We ran DFT-r2SCAN on K interstitial in a-ZrSiO4 (EF halfway between the valence and conduction band edges) (remark: not checked against measurements; a learned potential made the glass) and found that its preferred charge state is 1 e.

When the reaction Mo(PhEt)2* → Mo(cyclo[C(CHCH3)CHCHCHCHCH])(PhEt)* + H* on Mo(110) precovered with 4.6 O per nm² (1.75 nm² cell, PhEt: ethylbenzene) is calculated with optB88-vdW//rev-vdW-DF2 (remark: the same calculation in rev-vdW-DF2 missed its lab check on clean surfaces' barriers), the activation barrier relative to the adsorbed reactant is 0.33 eV and the coverage-induced shift of the transition-state energy from its clean-surface value, both relative to the gas phase is 0.16 eV.

We ran ωB97M-V/C-PCM//B3LYP-D4 on the aqueous cleavage of the Si-O bond of Si(OSiH3)2(OH)-OSiH3 (a cluster model of SiO2) by HCl (3 further explicit waters, etchant at 1 mol/L, its parts already together, direct path with no adduct) (remark: this method missed its lab check) and found that its complexation free energy at 25 °C (reactant complex minus separated reactants) is 23.5 kJ/mol, its Gibbs energy at 25 °C of the activated complex (formation of Si–Cl, rupture of Si–O, 2 hydrogen transfers) taking the separated reactants as zero is 87.2 kJ/mol and its free energy of the product complex with respect to the isolated reactants at 25 °C is 62.2 kJ/mol.

We ran a mean-field microkinetic model on r2SCAN+rVV10//rev-vdW-DF2 (worse than guessing on published processes) on WF6/SiH4/H2 thermal ALD of WSi2 (dosed in that order) on Si-terminated t-WSi2(112) (t = tetragonal) (doses: 10 Pa for 2 s then 100 Pa for 10 s then 100 Pa for 10 s, with 5 s purges) (remark: this model missed its lab check; some by-products' volatility is assumed; saturation is unsure, as dense layers rebuild the surface; self-limited growth; the amount may depend on the film's assumed reach) and found that its net growth per cycle (GPC) of Si at 400 °C is 31 atoms/nm² and its net growth per cycle (GPC) of W at 400 °C is 16 atoms/nm².

We ran DFT-PBEsol on the band of the antisymmetric N-H stretch of hydrogen-bonded NH2 bonded to two Si (one mode per cell) at the reacting site after the step N-MoF5* + NH3 → N-MoF4(NH2)* + HF (earlier: MoF6 binds at N-H and loses F as HF; one surface proton had also moved) on β-Si3N4(0001) with 6.0 NH2 and 6.0 NH per nm² (1.5 nm² cell) (remark: not checked against measurements; the product may have lower forms; rough, from few k-points) and found that its infrared band strength per cell, summed over the two in-plane axes is 760 km/mol.

When F_O in low-density a-InGaZnO4 (4.75 g/cm³) (O site originally coordinated by two Ga at 1.83 and 1.85 Å and one Zn at 1.90 Å) is calculated with DFT-HSE06 (remark: a learned potential made the glass; not checked against measurements; one site in one model), the O vacancy filling energy relative to ½F2 (q = 0 empty, q = +1 filled, EF at the CBM, negative if exothermic) is -4.24 eV and the O vacancy filling energy relative to ½F2 (q = +2 empty, q = +1 filled, EF at the CBM, negative if exothermic) is -5.00 eV.

When the reaction 3/2 [RhCl(CO)2]2(g) + 11/4 Si2H6(g) → Rh3Si4(s) + 3/2 SiCl2(g) + 6 CO(g) + 33/4 H2(g) is calculated with RPBE//rev-vdW-DF2 (remark: this method missed its lab check, putting depositions too far uphill), the ΔE_rxn (electronic) is -0.28 eV, the free energy of reaction, ΔGr, at 200 °C and a partial pressure of 1 bar for each gas is -7.62 eV, the free energy of reaction, ΔGr, at 300 °C and a partial pressure of 1 bar for each gas is -9.00 eV and the free energy of reaction, ΔGr, at 400 °C and a partial pressure of 1 bar for each gas is -10.37 eV.

We ran scalar-relativistic PBE0 on an isolated neutral Se–Lu atom pair (lowest-energy state found, zero impact parameter, as a function of c.m. collision energy) (remark: not checked against measurements) and found that its distance of closest approach at 1000 eV is 0.669 Å and its distance of closest approach at 3000 eV is 0.4922 Å.

When gaseous TaH(BH2NC(CH3)3)(N(CH3)2)3 is calculated with ωB97X-D3(BJ), the molecular dipole moment is 2.48 D.

We ran unimolecular rate theory on CCSD(T)//PBE0-D3(BJ) on gaseous PF3 (10 Pa in 100 Pa of N2) (remark: the same calculation in ωB97M-V missed its lab check on main-group rates) and found that its decadic logarithm of the maximum total rate coefficient for single-step unimolecular decomposition in s⁻¹ at 100 °C is -62.1, its decadic logarithm of the maximum total rate coefficient for single-step unimolecular decomposition in s⁻¹ at 200 °C is -46.2, its decadic logarithm of the maximum total rate coefficient for single-step unimolecular decomposition in s⁻¹ at 300 °C is -35.9 and its decadic logarithm of the maximum total rate coefficient for single-step unimolecular decomposition in s⁻¹ at 400 °C is -28.7.

We ran r2SCAN+rVV10 on the band of the O-H stretch of OH bonded to Hf (one mode per cell) at the reacting site before the step OH* + aniline → NHPh* + H2O on hydroxylated monoclinic HfO2(-111) with terminal and bridging OH densities of 2.3 and 2.3 nm⁻² respectively (1.3 nm² surface cell) (remark: such values missed their lab check in r2SCAN+rVV10) and found that its band position (harmonic approximation) is 3809 cm⁻¹, its Morse-estimated fundamental ν01 is 3623 cm⁻¹ and its harmonic wavenumber with deuterium substituted for hydrogen is 2772 cm⁻¹.

We ran r2SCAN+rVV10 on the reaction Si3H8(g) → Si3H7* + H* (dissociative adsorption) at neighbouring atoms of two dimers in one row (bare Si and bare Si) on bare Si(001)-2×1 surface (2.36 nm² supercell) (remark: this method missed its lab check on barriers; other bonds change too) and found that its reverse barrier is 3.35 eV.

When the gas-phase reaction B(vinyl)Cl2 → BHCl2 + C2H2 is calculated with transition-state theory on ωB97M(2)//PBE0-D3(BJ) (remark: not checked against measurements), the log10 of the HPL rate constant k∞ in s⁻¹ at 200 °C is -15.0, the log10 of the HPL rate constant k∞ in s⁻¹ at 300 °C is -10.0 and the log10 of the HPL rate constant k∞ in s⁻¹ at 400 °C is -6.5.

We ran r2SCAN + transition-state theory on an O vacancy holding two H in amorphous In-Ga oxide (In:Ga = 2:1) (mean over sites) (remark: a learned potential made the glass; not checked against measurements; only 4 of 8 sites gave a value; in r2SCAN it would probably ionise first at some sites) and found that its log10 hop frequency per second over the lowest barrier taking two H bonded to metals to one H bonded to a metal plus a hydroxyl, charge 0, 100 °C is -3.6, its log10 hop frequency per second over the lowest barrier taking two H bonded to metals to one H bonded to a metal plus a hydroxyl, charge 0, 250 °C is 1.2 and its log10 hop frequency per second over the lowest barrier taking two H bonded to metals to one H bonded to a metal plus a hydroxyl, charge 0, 400 °C is 4.0.

We ran r2SCAN with semicore states on an In atom (bonded to 5 O at 2.07 to 2.18 Å) in In-Ga-Zn oxide (amorphous, 2:1:1 metal atomic ratio) (pristine, quenched model 2) (remark: such values missed their lab check, which had only other elements; a learned potential made the glass) and found that its ¹¹⁵In C_Q is 153 MHz.

We ran LAK on r2SCAN geometries on an In atom (bonded to 6 O; 3.57 Å from the defect) at interstitial H (charge -1; as H on metal; nearest metals In at 1.9 Å, In at 2.0 Å, Ga at 3.0 Å, In at 3.1 Å and In at 3.4 Å) in amorphous InGaO_x (In/Ga = 3/1) (remark: such values missed their lab check, which had only other elements; a learned potential made the glass; usually not the lowest form at this charge; includes a lasting rearrangement of the glass) and found that its ¹¹⁵In C_Q is -252 MHz.

When Sn interstitial in a-AlN (charge 0 e, most stable site in each amorphous cell, cell-averaged) is calculated with DFT-r2SCAN (remark: a learned potential made the glass), the Bader charge of Sn is -0.10 e and the total spin magnetic moment is 0 μ_B.

When the gas-phase reaction GaBr3(SMe2) → GaBr3 + Me2S is calculated with a collision-limit estimate on PBE0-D3(BJ) (remark: not checked against measurements), the log10 of an upper bound on the high-pressure rate constant in s⁻¹ at 200 °C is 6.0, the log10 of an upper bound on the high-pressure rate constant in s⁻¹ at 300 °C is 8.1 and the log10 of an upper bound on the high-pressure rate constant in s⁻¹ at 400 °C is 9.6.

When gaseous HfCl2Br2⁻ (doublet, anion of: dibromodichlorohafnium) is calculated with ωB97X-D3(BJ), the Hirshfeld charge on Hf is 0.31 e, the Hirshfeld charge on each Cl atom is -0.33 e, the Hirshfeld charge on each Br atom is -0.33 e, the Hirshfeld atomic spin population of hafnium is 0.84, the unpaired spin population on each chlorine from Hirshfeld analysis is 0.04 and the unpaired spin population on each bromine from Hirshfeld analysis is 0.04.

We ran LAK on r2SCAN geometries on a Zn atom (bonded to 5 O; to 4 O without the defect; 2.36 Å from the defect) at interstitial H (charge -1; as a hydroxyl; nearest metals Zn at 2.4 Å, Zn at 2.4 Å, Ga at 2.5 Å, Zn at 2.6 Å and Ga at 2.8 Å) in amorphous In-Ga-Zn oxide (In:Ga:Zn = 4:2:3) (remark: such values missed their lab check; a learned potential made the glass; it may ionize in a larger cell; metals trap two of the electrons, and in HSE06 such forms are almost never as stable as charge +1; the sign means little, as η is near 1) and found that its ⁶⁷Zn C_Q is 32.6 MHz.

When the B interstitial (B_i) in 4H-SiC (overall spin moment 0 μB when the defect charge is +3, 1 μB when it is +2, metastable arrangement when it is +2) is calculated with DD-r2SCAN + one-dimensional multiphonon theory with HSE06 coupling (remark: one vibration describes it poorly; the repulsion is overstated; such values missed their lab check badly, and real capture can be far faster), the direct multiphonon hole capture cross-section at 300 K, charge state +2 is 1.7e-21 cm².

When the reaction O-H* + MoCl5 → O-MoCl4* + HCl at a full inhibitor layer of methanesulfonic acid (bound by MeSO3H + OH* → CH3SO3* + H2O; 3.6 per nm²) on amorphous Al2O3 with 7.2 OH/nm² (surface cell area 1.11 nm²) is calculated with optB88-vdW//r2SCAN+rVV10 (remark: not checked against measurements; a surface atom is drawn up, over an unknown barrier; one patch of a glass that a learned potential made; other bonds change too; the slab has a lower form), the energy of the adsorbed products relative to the separated reactants is -0.22 eV and the ΔE, separated reactants → separated products is -0.83 eV.

We ran ωB97M-V//r2SCAN+rVV10 on aniline adsorbed on a free monolayer of h-BN (coverage 0.74 per nm², intact) (remark: not checked against measurements) and found that its electronic adsorption energy ΔE_ads, exothermic negative is -0.66 eV.

When an O atom (bonded to 2 In and 2 Zn; 3.90 Å from the defect) at an O vacancy (charge 0; the missing O was bonded to 2 In and 1 Zn; nearest metals In at 2.0 Å, Zn at 2.1 Å, In at 2.6 Å, In at 2.7 Å and Ga at 3.4 Å) in In-Ga-Zn oxide (amorphous, 3:1:1 metal atomic ratio) is calculated with LAK on r2SCAN geometries (remark: such values missed their lab check; a learned potential made the glass; it may ionize in a larger cell), the NQCC C_Q for ¹⁷O is -2.93 MHz.

We ran optB88-vdW//r2SCAN+rVV10 on the reaction O-H* + Hf(NMe2)4 → O-Hf(NMe2)3* + HNMe2 (Hf(NMe2)4 = tetrakis(dimethylamido)hafnium) at a full inhibitor layer of bis(dimethylamino)dimethylsilane (bound by SiMe2(NMe2)2 + H* → SiC4H12N* + C2H7N; 2.3 per nm²) on m-ZrO2(-111) hydroxylated with 4.5 bridging OH nm⁻² (surface cell area 1.33 nm²) (remark: not checked against measurements; from a constrained structure, not a true saddle; the reference layer relaxed to a lower form) and found that its transition-state level, with the zero of energy at the separated reactants is 4.83 eV, its activation barrier from the adsorbed state is 5.59 eV and its shift of the transition-state energy by the inhibitor, inhibited less uninhibited surface, each at its best site is 7.05 eV.

When wurtzite Al0.67Sc0.33N with In on 4.17% of the cation sites (stress-free, one quasi-random Al30Sc16In2N48 cell) is calculated with DFT (LDA), the ε11^S (static, ⊥ c) is 9.93 and the ε∥(0) for E ∥ c at fixed strain is 13.82.

We ran HSE06 ΔSCF on r2SCAN geometries on an O atom (neighbours Ga at 1.93 Å (which has 5 O), In at 2.12 Å (6 O), In at 2.27 Å (6 O), In at 2.58 Å (6 O); 2.44 Å from the defect) at interstitial H (charge -1; as H on metal; nearest metals In at 1.9 Å, In at 2.2 Å, In at 2.5 Å, In at 2.6 Å and Zn at 3.2 Å) in In-Ga-Zn oxide (amorphous, 4:1:1 metal atomic ratio) (remark: not checked against measurements; a learned potential made the glass; usually not the lowest form at this charge; includes a lasting rearrangement of the glass; without the cell's charged background, about 0.2 eV higher per unit of positive charge) and found that its ΔBE(O 1s) relative to the O mean in the defect-free film is -0.54 eV.

When the reaction HCl* + O* → OH* + Cl* on Si-terminated hexagonal MoSi2(10-11) is calculated with harmonic transition-state theory on RPBE//rev-vdW-DF2, the log10 of the forward rate coefficient in s⁻¹ per surface site at 200 °C, for unit coverages of the reactants is 6.6, the log10 of the forward rate coefficient in s⁻¹ per surface site at 300 °C, for unit coverages of the reactants is 7.4, the log10 of the forward rate coefficient in s⁻¹ per surface site at 400 °C, for unit coverages of the reactants is 7.9 and the log10 of the reverse reaction rate per site in s⁻¹ at unit coverages and 300 °C is 2.5.

We ran ωB97M-V//ωB97X-D3(BJ) on the O-loss channel forming CH2F⁻ in DEA to gaseous CH2FO (parent molecule: fluoromethoxy radical) (remark: not checked against measurements) and found that its thermodynamic threshold energy at 0 K is 4.22 eV.

When an isolated pair of neutral Ne and V atoms (lowest electronic state found, relative to the separate atoms) is calculated with scalar-relativistic r2SCAN (remark: not checked against measurements), the two-body interaction energy at 0.4 Å separation is 1001.8 eV, the two-body interaction energy at 0.45 Å separation is 713.4 eV, the two-body interaction energy at 0.5 Å separation is 512.0 eV and the two-body interaction energy at 0.6 Å separation is 278.7 eV.

We ran ωB97M-V//ωB97X-D3(BJ) on MoO2ClBr → MoO2Br + Cl (gas phase) (remark: not checked against measurements) and found that its BDE at 0 K is 4.10 eV.

When the elementary step cyclo[C(CH(CH2)(CH3))CHCC(CH3)(O)CHCH]* + O* -> cyclo[C(CH(CH2)2)CHCC(CH3)(O)CHCH]* + OH* on the Ru(10-15) surface is calculated with r2SCAN+rVV10//rev-vdW-DF2 (remark: the same calculation in rev-vdW-DF2 missed its lab check), the reaction barrier referenced to the separately adsorbed reactants is 1.82 eV.